Calculated properties

r2SCAN-D4/SMD//B3LYP-D4 predicts that Si–O bond scission of Si(OH)2–O by H3PO4 together with the H3O⁺ cation in water, cyclic Si(OH)2O(SiH2O)2 (cluster model for strained SiO2) (1 M pre-complexed etchant, +3 explicit H2O, associative route) (remark: this method missed its lab check; the change with temperature is unreliable) has a log10 of the Eyring rate constant per bond (s⁻¹) at 80 °C and 1 M preassociated etchant of 1.6 and a log10 of the Eyring rate constant per bond (s⁻¹) at 160 °C and 1 M preassociated etchant of 1.7.
r2SCAN-D4/SMD//B3LYP-D4 predicts that the aqueous cleavage of the Si-O bond of Si(OH)2-O in the ring Si(OH)2O(SiH2O)3 (a cluster model of SiO2) by HF with HCl (1 M pre-complexed etchant, +3 explicit H2O, associative route) (remark: this method missed its lab check; the change with temperature is unreliable) has a log10 of the Eyring rate constant per bond (s⁻¹) at 80 °C and 1 M preassociated etchant of 3.4.
LC-ωPBE-D3(BJ)/SMD//B3LYP-D4 gives the aqueous cleavage of the W-O bond of WO2(OH)-OWO2OH (a cluster model of WO3) by HF2⁻ (4 further explicit waters, etchant at 1 mol/L, a path on which the metal first binds the new group) (remark: this method missed its lab check; the change with temperature is unreliable; the metal has fewer neighbors than in many solids, so may react far more easily than its film; the metal may hold too few waters; ωB97M-V's barriers on metals are below measured ones; forms with a further bridge, which can be much lower, were left out) a log10 of the per-bond transition state theory rate in s⁻¹ at 80 °C in 1 M etchant of 5.1.
ωB97M-V/C-PCM//B3LYP-D4 predicts that the aqueous cleavage of the Si-Si bond of Si(SiH3)F2-SiH3 (a cluster model of silicon) by OH⁻ with N(CH3)4⁺ (3 further explicit waters, etchant at 1 mol/L, its parts already together, associative path) (remark: this method missed its lab check; the change with temperature is unreliable) has a log10 of the Eyring rate constant per bond (s⁻¹) at 80 °C and 1 M preassociated etchant of 7.6.
LC-ωPBE-D3(BJ)/SMD//B3LYP-D4 gives the aqueous cleavage of the Ge-Si bond of Ge(SiH3)2(OH)-SiH3 (a cluster model of SiGe) by OH⁻ with N(CH3)4⁺ (3 further explicit waters, etchant at 1 mol/L, its parts already together, associative path) (remark: this method missed its lab check; the change with temperature is unreliable; ωB97M-V's barriers for Ge and SiGe are far above those from measured etch rates) a log10 of the Eyring rate constant per bond (s⁻¹) at 80 °C and 1 M preassociated etchant of -2.7.
LC-ωPBE-D3(BJ)/SMD//B3LYP-D4 predicts that the aqueous reaction of HF2⁻ with [In(OH)3-OSi(OH)3]⁻ (a cluster representing a silicate of In) that breaks the In–O bond (3 extra explicit H2O, [etchant] = 1 M, incoming ligand coordinates to the metal first) (remark: this method missed its lab check; the change with temperature is unreliable; continuum solvation is poor at so high a charge; the metal has fewer neighbors than in many solids, so may react far more easily than its film; the metal may hold too few waters; ωB97M-V's barriers on metals are below measured ones; forms with a further bridge, which can be much lower, were left out) has a log10 of the per-bond transition state theory rate in s⁻¹ at 80 °C in 1 M etchant of 9.5.
r2SCAN-D4/SMD//B3LYP-D4 predicts that the wet-etch step in which aqueous OH⁻ breaks the Si-O bond of the SiO2 cluster model Si(OSiH3)F2-OSiH3 (extra explicit waters: 6, etchant: 1 M, mechanism: associative) (remark: this method missed its lab check; the change with temperature is unreliable) has a log10 of the per-bond transition state theory rate in s⁻¹ at 80 °C in 1 M etchant of 4.1.
ωB97M-V/C-PCM//B3LYP-D4 gives the splitting of the silicon–hydrogen bond of SiH(SiH3)2–H (a cluster mimicking silicon) by the F⁻ anion in water (extra explicit waters: 6, etchant: 1 M, mechanism: associative) (remark: this method missed its lab check; the change with temperature is unreliable) a log10 of the per-bond transition state theory rate in s⁻¹ at 80 °C in 1 M etchant of -4.6.
PBE0-D3(BJ)/SMD//B3LYP-D4 gives the aqueous cleavage of the Si-C bond of Si(OH)3-C6H5 (a cluster model of a low-k film, as made or after a plasma) by F⁻ (extra explicit waters: 3, etchant: 1 M, mechanism: associative) (remark: this method missed its lab check; the change with temperature is unreliable) a log10 of the per-bond transition state theory rate in s⁻¹ at 80 °C in 1 M etchant of -8.6.
r2SCAN-D4/SMD//B3LYP-D4 predicts that H3PO4 attack on a TaO(OH)2-OTaO(OH)2 cluster representing Ta2O5 with Ta–O bond rupture in aqueous medium (2 extra explicit H2O, [etchant] = 1 M, incoming ligand coordinates to the metal first) (remark: this method missed its lab check; the change with temperature is unreliable; a lower path may exist; the metal has fewer neighbors than in many solids, so may react far more easily than its film; the metal may hold too few waters; ωB97M-V's barriers on metals are below measured ones; forms with a further bridge, which can be much lower, were left out) has a log10 of the per-bond transition state theory rate in s⁻¹ at 80 °C in 1 M etchant of 2.3 and a log10 of the per-bond transition state theory rate in s⁻¹ at 160 °C in 1 M etchant of 4.3.
PBE0-D3(BJ)/SMD//B3LYP-D4 predicts that silicon oxidation by aqueous H2O2 in the cluster approximation (Si-Si bond of Si(SiH3)F2-SiH3) (1 extra explicit H2O, 1 M etchant, multistep oxidation) (remark: this method missed its lab check; the change with temperature is unreliable) has a log10 of the per-bond transition state theory rate in s⁻¹ at 80 °C in 1 M etchant of -4.0.
r2SCAN-D4/SMD//B3LYP-D4 gives the aqueous cleavage of the Si-O bond of SiH(CH3)2-OSiH3 (a cluster model of a silylated oxide or low-k film) by HF2⁻ (3 further explicit waters, etchant at 1 mol/L, associative path) (remark: this method missed its lab check; the change with temperature is unreliable) a log10 of the per-bond transition state theory rate in s⁻¹ at 80 °C in 1 M etchant of -0.4.
ωB97M-V/C-PCM//B3LYP-D4 predicts that the aqueous-phase Si–O bond-breaking reaction between H3PO4 and Si(OH)3-OH (1 extra explicit H2O, 1 M etchant, associative mechanism) (remark: this method missed its lab check; the change with temperature is unreliable) has a log10 of the per-bond transition state theory rate in s⁻¹ at 80 °C in 1 M etchant of 3.0 and a log10 of the per-bond transition state theory rate in s⁻¹ at 160 °C in 1 M etchant of 2.9.
ωB97M-V/C-PCM//B3LYP-D4 gives the oxidation of Ge(GeH3)(SiH3)(OH)–SiH3 (SiGe model cluster) at the Ge–Si bond by CH3COOOH(aq) (explicit solvation by 3 extra waters, 1 molar etchant, oxidation in more than one elementary step) (remark: this method missed its lab check; the change with temperature is unreliable; the vibrations don't confirm a saddle; ωB97M-V's barriers for Ge and SiGe are far above those from measured etch rates) a log10 of the per-bond transition state theory rate in s⁻¹ at 80 °C in 1 M etchant of -0.9.
LC-ωPBE-D3(BJ)/SMD//B3LYP-D4 predicts that the aqueous cleavage of the Si-C bond of Si(OSiH3)2(OH)-CH3 (a cluster model of a low-k organosilicate) by water (helped by NH3) (3 further explicit waters, etchant at 1 mol/L, associative path) (remark: this method missed its lab check; the change with temperature is unreliable) has a log10 of the per-bond transition state theory rate in s⁻¹ at 80 °C in 1 M etchant of -13.8.
r2SCAN-D4/SMD//B3LYP-D4 predicts that Ge–Si bond cleavage in GeH2(OH)-SiH3 (SiGe cluster model) by OH⁻ and N(CH3)4⁺ in aqueous solution (1 M pre-complexed etchant, +3 explicit H2O, associative route) (remark: this method missed its lab check; the change with temperature is unreliable; ωB97M-V's barriers for Ge and SiGe are far above those from measured etch rates) has a log10 of the Eyring rate constant per bond (s⁻¹) at 80 °C and 1 M preassociated etchant of -2.0.